At the rev-vdW-DF2//r2SCAN+rVV10 level, the reaction O(surface) + 2 HF(g) → 2 F(surface) + H2O(g) on fluorinated MgO(111) with 13.1 bridging F atoms per nm², in which 6.6 O atoms per nm² are then each replaced by 2 F (surface unit cell of 0.92 nm²) (remark: not checked against measurements; a rebuilt layer, which a real surface needn't reach) shows a mean differential reaction energy over the range from zero to this coverage of -1.67 eV and a mean reaction energy between 4.4 nm⁻² and this coverage of -1.92 eV.